DFT results

[HSE12s] As₃GaIn₃N (010) surface (space group Cm), film thickness 8.1 Å: E_vac − E_CBM = 4.2 eV
[MS0] V8Sn (space group I4/mmm) (remark: doubtful: it includes the strain energy of another functional's geometry): formation enthalpy = -0.1 eV/atom
[r2SCAN] Mg₃SnZn₂ (space group P4/mmm), V_Zn×, supercell of 54 atoms: average outward breathing displacement of the defect's nearest neighbours = -0.018 Å, largest displacement magnitude among host-lattice atoms = 0.170 Å
[HSE03] Ba₂GeO₂Te₂ (space group P2₁/m): calculated band gap = 1.3 eV
[r2SCAN] Nb₃O₈V (space group C2/m): near-Fermi-level density of states (DOS, window half-width ≈ 0.4 eV) = 0.287 states/eV per atom, spin polarisation of the electronic states near the Fermi level = 24.07 %, largest single-site spin moment (m_max) = 2.329 μ_B
[PBEsol] N₂ScTi₂ (010) surface (space group Immm), film thickness 4.1 Å: near-Fermi-level density of states (DOS, window half-width ≈ 0.2 eV) = 0.707 states/eV per atom
[HSE06] Cd₃O₁₄PbTa₄ (space group R3̄m): cell volume per atom = 13 Å^3/atom
[r2SCAN+D4] ordered NaBr₀.₂I₀.₈ (space group I4/mmm), Se_I (site 2 of 2), 1 in every 12 substituted (remark: doubtful: it includes the strain energy of another functional's geometry): substitution energy = 2.5 eV
[r2SCAN] Mo₃S₅SeTaTe₂ (space group Cm): near-Fermi-level density of states (DOS, window half-width ≈ 0.4 eV) = 0.303 states/eV per atom
[PET-OMat-S (machine-learned potential)] ordered CoAl₁.₅Ga₀.₅ (space group Pn3̄m): incompressibility = 116 GPa
[PBEsol] Pd₅Pt₄Zn (space group Pmmm) (remark: without LO-TO splitting): top zone-centre optical mode = 215 1/cm
[HSE12s] H₂MnO₅Se (space group C2/c), Bi_Mn, 1 in every 4 substituted (remark: not the ground state): calculated occupied-unoccupied gap = 2.032 eV, total spin moment ms of the cell = 16 μ_B, largest single-site spin moment (m_max) = 4.652 μ_B
[HSE06] Al₅Co₂ (space group P6₃/mmc), Ru_Co (12-fold site), 1 in every 8 substituted (remark: doubtful: it includes the strain energy of another functional's geometry): substitution energy = -1.2 eV
[r2SCAN] ScSiTi (001) surface (space group P4/nmm), film thickness 21.5 Å: nearest-neighbor distance averaged over all atoms = 2.732 Å, vertical distance between the film's topmost and bottommost nuclei = 19.27 Å, minimum nearest-neighbour distance = 2.683 Å
[r2SCAN] V5Mo4 (space group I4/mmm), (110) surface, 12.9 Å film: workfunction = 4.7 eV
[r2SCAN+rVV10] Be₂N₂Sr (101) surface (space group I4/mcm), film thickness 8.9 Å: ionization potential = 3.9 eV
[PBEsol] ordered In₀.₅Al₀.₅Se (010) surface (space group P1̄), film thickness 10.1 Å: nearest-neighbor distance averaged over all atoms = 2.533 Å, vertical distance between the film's topmost and bottommost nuclei = 8.464 Å, minimum nearest-neighbour distance = 2.386 Å
[r2SCAN] MgCd2HgSe4 (space group I-42m), Ga substituting for Hg, 1 in 5 (remark: doubtful: the k-mesh, or the interpolation on it, may be too coarse): mean dopant–neighbour distance over the 4 closest atoms = 2.525 Å, ΔV_atom/V_atom = -0.334 %
[PBEsol] Ga₄IrRu₂Sr (space group R3̄m), V_Ir×, 32-atom simulation cell, with respect to the elemental phases: formation energy = 0.9 eV
[r2SCAN+rVV10] GeBi4S7 (space group Cm), Sb substituting for Bi (site 2 of 4), 1 in 12: substitution energy = 0.3 eV
[r2SCAN+SOC] Nb6WPt (space group I4/mmm), neutral Pt-on-W antisite, 32-atom cell: near-Fermi-level density of states (DOS, window half-width ≈ 0.4 eV) = 0.793 states/eV per atom
[TASK] CaAuSb (space group P63mc), (11-20) surface, 4.6 Å film: ionization potential = 3.4 eV
[AM05] pyrite-type N₂Si, F_N, 1 in every 16 substituted (remark: doubtful: it includes the strain energy of another functional's geometry): substitution energy = 0.1 eV
[SOGGA11] C₄Fe₃LuMnSc (space group C2): cell volume per atom = 11 Å^3/atom